DFT results

## LiBSiSe4 (I-4)
PBEsol results
Debye temperature from elastic constants: 260.6 K